Computed values

When WP2 [Cmc21] is calculated with PET-OMAD-S (machine-learned potential), the lowest ω_opt(Γ) (< 0 if imaginary) is 149.7 cm^-1. When monoclinic NiAuBi3 [P2_1/m] (strained +6.75% in shear between [010] and [001]) is calculated with MACE-MPA-0 (machine-learned potential), the lowest ω_opt(Γ) (< 0 if imaginary) is 29.54 cm^-1. When gray Se (-1.5% (10-10) biaxial strain) is calculated with rVV10, the lowest ω_opt(Γ) (< 0 if imaginary) is 116.0 cm^-1. We ran PBEsol on trigonal In2Al4N5P [P3m1] and found that its lowest ω_opt(Γ) (< 0 if imaginary) is 47.90 cm^-1. We ran PBEsol on rhombohedral PtNi3O6 [R3] and found that its lowest ω_opt(Γ) (< 0 if imaginary) is 178.1 cm^-1. When orthorhombic LiO2Cl [Cmcm] (P = 2 GPa) is calculated with r2SCAN+D3(BJ), the lowest ω_opt(Γ) (< 0 if imaginary) is 46.05 cm^-1. When tetragonal Fr2MnI2Cl4 [I4/mmm] (-0.5% (001) biaxial strain) is calculated with r2SCAN, the lowest ω_opt(Γ) (< 0 if imaginary) is 31.81 cm^-1. When TiPt2S2Se4 [P3m1] (on the lattice of HfPt2S2Se4) is calculated with r2SCAN+D3(BJ), the lowest ω_opt(Γ) (< 0 if imaginary) is 19.35 cm^-1. When orthorhombic CsAg2F3 [Immm] is calculated with HSE06, the lowest ω_opt(Γ) (< 0 if imaginary) is 39.45 cm^-1. We ran SevenNet-0 (machine-learned potential) on orthorhombic Hf3NbN4 [Pmm2] and found that its lowest ω_opt(Γ) (< 0 if imaginary) is 76.12 cm^-1. When orthorhombic Hf3ZrCN3 [Pmmm] is calculated with HSE06, the lowest ω_opt(Γ) (< 0 if imaginary) is 118.3 cm^-1. When monoclinic ordered Mo0.25W0.75O3 [Pm] (+1.6% biaxial strain in (001), no Poisson relaxation) is calculated with r2SCAN, the lowest ω_opt(Γ) (< 0 if imaginary) is -185.9 cm^-1. When rhombohedral MoV2C2 [R-3m] (in the ZrV2C2 lattice) is calculated with r2SCAN, the lowest ω_opt(Γ) (< 0 if imaginary) is 143.3 cm^-1. We ran WC on tetragonal CaO [P4_2/mnm] and found that its lowest ω_opt(Γ) (< 0 if imaginary) is 74.37 cm^-1. When trigonal GaAl3N2As2 [P3m1] is calculated with PBEsol, the lowest ω_opt(Γ) (< 0 if imaginary) is 50.45 cm^-1. We ran PBEsol on orthorhombic Ba3Ti2O7 [Fmm2] (-2.25% strain along [010], no Poisson relaxation) and found that its lowest ω_opt(Γ) (< 0 if imaginary) is 77.87 cm^-1, its average ε∞ is 5.542 and its orientationally averaged refractive index in the long-wavelength limit is 2.354. When hexagonal In2Sn [P6_3/mmc] is calculated with PBEsol, the lowest ω_opt(Γ) (< 0 if imaginary) is 11.77 cm^-1. We ran PBEsol on monoclinic ordered AlSb0.25P0.75 [P2_1] and found that its lowest ω_opt(Γ) (< 0 if imaginary) is 74.06 cm^-1. We ran HSE06 on tetragonal La2PtCuC [P4/mmm] and found that its lowest ω_opt(Γ) (< 0 if imaginary) is 39.66 cm^-1. We ran PBEsol on tetragonal La4Co2Zn2BC [I4/mmm] and found that its lowest ω_opt(Γ) (< 0 if imaginary) is -58.56 cm^-1. When cubic LiAg2AlF6 [Fm-3m] is calculated with PET-MAD-S 1.6 (machine-learned potential), the lowest ω_opt(Γ) (< 0 if imaginary) is -71.10 cm^-1. When monoclinic C4O6 [P2_1/c] is calculated with r2SCAN+D3(BJ), the lowest ω_opt(Γ) (< 0 if imaginary) is -165.5 cm^-1. We ran r2SCAN on L12 CrPd3 [Pm-3m] (strained +6.75% in shear between [110] and [001]) (remark: not the ground state) and found that its lowest ω_opt(Γ) (< 0 if imaginary) is 127.0 cm^-1. We ran PBEsol on orthorhombic Co4ZrTaSi4 [Cmmm] (+0.8% (001) biaxial strain) and found that its lowest ω_opt(Γ) (< 0 if imaginary) is 103.7 cm^-1. We ran MACE-MPA-0 (machine-learned potential) on orthorhombic B3AlP3As [Amm2] (P = 1.5 GPa) and found that its lowest ω_opt(Γ) (< 0 if imaginary) is 96.55 cm^-1. We ran PET-OMAD-S (machine-learned potential) on tetragonal Zr2As [I4/mmm] (uniaxial strain ε = +1% along [001]) and found that its lowest ω_opt(Γ) (< 0 if imaginary) is 92.48 cm^-1. When CsLiI2 [P4/nmm] (+3% uniaxial strain along [001]) is calculated with PBEsol, the lowest ω_opt(Γ) (< 0 if imaginary) is 20.57 cm^-1, the average ε∞ is 3.313, the orientationally averaged refractive index in the long-wavelength limit is 1.820 and the extraordinary minus ordinary refractive index is -0.056. When orthorhombic Cl3F [Cmc2_1] (P = 6 GPa) is calculated with HSE06+D3, the lowest ω_opt(Γ) (< 0 if imaginary) is -29.50 cm^-1. We ran PBEsol on Hg2CuSbS4 [I-42m] and found that its lowest ω_opt(Γ) (< 0 if imaginary) is 28.53 cm^-1. When GaAl3N3P [Cm] is calculated with HISS, the lowest ω_opt(Γ) (< 0 if imaginary) is 154.3 cm^-1. When SrB2PtO6 [R-3] (at 4 GPa) is calculated with r2SCAN, the lowest ω_opt(Γ) (< 0 if imaginary) is 126.0 cm^-1, the average ε∞ is 4.096, the orientationally averaged refractive index in the long-wavelength limit is 2.024 and the extraordinary minus ordinary refractive index is -0.346. We ran PBEsol on monoclinic CuAgGa2Br8 [C2] (P = 6 GPa) and found that its lowest ω_opt(Γ) (< 0 if imaginary) is 31.43 cm^-1, its average ε∞ is 4.989 and its orientationally averaged refractive index in the long-wavelength limit is 2.234.